formula	symmetry	system	theory	remark	result
TiAuAl	F-43m	-	HSE06	-	calculated band gap 1.1 eV
YAuGa6	P4/mmm	neutral carbon at an interstitial site, supercell size: 32 atoms	PBEsol	-	density of states within about 0.4 eV of the Fermi level 0.335 states/eV per atom
GeSi5	C2	germanium-site bismuth, 1 of 8 replaced	HSE06	-	calculated widest gap near the Fermi level 0.714 eV; calculated gap between filled and empty levels 0.000 eV
Ta2VO6	P-31m	neutral V interstitial, 27-atom cell	WC	doubtful: the moment doesn't fit the electron count, so bands are partly filled on this k-mesh	calculated gap between filled and empty levels 0.020 eV
Nb4Mn4Ni4AlGa3	P-43m	-	r2SCAN	-	density of states within about 0.4 eV of the Fermi level 0.753 states/eV per atom; energy of mixing from NbMnNiAl and NbMnNiGa in the F-43m structure -0.195 meV/atom
Fe13Si3	Pm-3m	neutral carbon at an interstitial site, 32-atom cell, Fe-rich growth conditions	MACE-MPA-0 (machine-learned potential)	-	defect formation energy 0.9 eV
Ca2MgRh3	P63/mmc	-	PBEsol	without LO-TO splitting	top optical phonon 328 cm-1
Ca2Ni4Al3Ga	C222	-	LDA	-	density of states within about 0.4 eV of the Fermi level 0.572 states/eV per atom
ordered Ga0.8Al0.2P	R3m	-	PET-OMat-S (machine-learned potential)	-	bulk modulus 76 GPa
HfZr4MoN6	P3m1	nitrogen-site oxygen (site 4 of 6), 1 of 24 replaced	PBEsol	-	density of states within about 0.4 eV of the Fermi level 0.412 states/eV per atom
Sn2PtS6	R-3	sheet, 1 layer	r2SCAN+D3(BJ)	-	energy of formation -0.5 eV/atom
Gd3SnO	C222	tin-site indium, 1 of 6 replaced	r2SCAN	-	density of states within about 0.4 eV of the Fermi level 0.684 states/eV per atom; spin polarisation near the Fermi level 0.09 %; net spin moment of the cell 0.201 μB; largest spin moment on one atom 7.146 μB